DFT (r2SCAN) gives the asymmetric 50.1° grain boundary (2 -3 0)/(-2 8 -7) (Σ39) in bcc Mo an excess volume per area, ΔV/A of 0.25 angstrom and a minimum Mo–Mo separation of 2.40 angstrom.

DFT (r2SCAN) predicts that the a fault with a vector of about [0.44 -0.38 0.5], which began as the Al-rich antiphase boundary on (2 1 0) with displacement vector 1/2[1 -1 1] in CsCl-type OsAl (remark: it slid to another displacement vector as it relaxed) has an excess volume per area (against the perfect crystal with as many atoms) of 0.04 Å, a minimum Al–Al separation of 2.63 angstrom, a nearest-neighbor Al-Os distance (shortest) of 2.51 angstrom and a minimum Os–Os separation of 2.62 angstrom.

DFT (r2SCAN) predicts that the Al-rich antiphase domain boundary on (1 0 0), displacement 1/2[1 -1 1], in CsCl-type NiAl has an excess volume per area (against the perfect crystal with as many atoms) of 0.40 Å, a minimum Al–Al separation of 2.78 angstrom, a nearest-neighbor Al-Ni distance (shortest) of 2.43 angstrom and a minimum Ni–Ni separation of 2.86 angstrom.

DFT (r2SCAN) predicts that the asymmetric 52.2° grain boundary (3 -4 0)/(2 -11 10) (Σ75) in fcc Au (remark: may depend on the cell's size) has an excess volume per area, ΔV/A of 0.33 angstrom and a minimum Au–Au separation of 2.69 angstrom.